the gas-phase dissociative electron attachment e⁻ + AlCl(NiPr2) → AlCl + NiPr2⁻; PBE0-D3(BJ)//ωB97X-D3(BJ) (remark: not checked against measurements); thermochemical threshold energy at 0 K 1.24 eV
gas-phase reaction RuCp(SiH3)(CO)2 → RuCp(SiH3)(CO) + CO; a collision-limit estimate on ωB97M(2)//PBE0-D3(BJ) (remark: not checked against measurements); log10 of an upper bound on the high-pressure rate constant in s⁻¹ (200 °C) -1.8; log10 of an upper bound on the high-pressure rate constant in s⁻¹ (300 °C) 1.7; log10 of an upper bound on the high-pressure rate constant in s⁻¹ (400 °C) 4.2
a-In–Ga–Zn–O with cation ratio In:Ga:Zn = 1:3:6, Zn atom (bonded to 4 O; 2.97 Å from the defect) at interstitial H (charge -1; as H on metal; nearest metals Zn at 1.6 Å, Zn at 1.7 Å, Zn at 2.7 Å, Zn at 3.0 Å and Zn at 3.0 Å); HSE06 on r2SCAN geometries (remark: such values missed their lab check; a learned potential made the glass; usually not the lowest form at this charge); quadrupole coupling C_Q of ⁶⁷Zn 33.4 MHz
Zr(NEtMe)4 adsorbed on Ru(0001), with a full layer of H in fcc hollows, coverage 0.63 per nm², intact; r2SCAN+rVV10; net Bader charge on the adsorbate 0.15 e; work function change on adsorption -0.70 eV
clean Pt(111) surface, reaction Mo(cht)(CO)3 → Mo(cht)(CO)2* + CO* (Mo(cht)(CO)3 = tricarbonyl(cycloheptatriene)molybdenum), in-plane cell area 1.07 nm²; RPBE//r2SCAN+rVV10 (remark: r2SCAN+rVV10 missed its lab check on barriers; a lower, reacted state exists; crowded by its periodic images; its electronic state is in doubt; the adsorbed molecule has a nearly broken bond); activation barrier (from the adsorbed state) 0.47 eV
SiH(NMe2)3 adsorbed on bare bixbyite Y2O3(111), coverage 0.52 × 10¹⁴ cm⁻², molecular state; r2SCAN+rVV10 (remark: at best metastable, as a reacted form is lower in r2SCAN+rVV10); deformation energy of the surface 0.13 eV; deformation energy of the adsorbate 0.45 eV; interaction energy of the deformed adsorbate and surface -2.25 eV; nonlocal dispersion term of the adsorption energy -0.69 eV
Ti-alloyed polar Pca2₁ ZrO2 with Ti on 6.25% of cation sites, (111) film, +2% biaxial strain, one Zr30Ti2O64 SQS, lowest-barrier unconstrained switching path found, 32 f.u.; LDA (remark: not checked against measurements); switching barrier 14.7 meV per formula unit
AlN(10-10) with one OH on each surface Al atom and one H on each surface N atom, surface O atom (bonded to 2 H and Al; donating an H bond to Cl, donating an H bond to O; 0.1 Å above the adsorbate-free surface's top heavy atom) beside reacted HCl (split into Cl (with no bond to the surface) and H (on O)), at a coverage of 1.08/nm²; PBEsol ΔSCF on r2SCAN+rVV10 geometries (remark: its lab check passed, but had no case like this; the surface is metastable, as it has a lower form; other products may be lower); core-level O 1s binding energy (from the vacuum level of the adsorbate-free surface, calibrated to one measured line) 538.24 eV